DFT results

## 6H-silicon carbide in #186, initial space group P63mc
PBE+D2 results
remark: doubtful: it includes the strain energy of another functional's geometry
formation energy: -0.3 eV per atom
measured: formation enthalpy = -65.2 kJ/mol, or -0.338 eV/atom (6H, 298 K)

## Fe₄Co₃Mn in #229
DFT (PBEsol) results
formation energy: 0.0 eV per atom

## Ti₂I₃Br₃ in #6
PBE+D3(BJ) results
formation energy: -1.3 eV per atom

## ilmenite cadmium metastannate
PBE+D3(BJ) results
formation energy: -1.6 eV per atom

## AgCo in #166
DFT (PBE) results
formation energy: 0.4 eV per atom

## MgZnSc₄O₈ in #216
SevenNet-0 (machine-learned potential) results
formation energy: -3.1 eV per atom

## CdGe₄S₅ in #139
vdW-DF-C09 results
formation energy: -0.6 eV per atom

## Co₅NiSi₃ in #38
DFT-LDA results
remark: doubtful: it includes the strain energy of another functional's geometry
formation energy: -0.5 eV per atom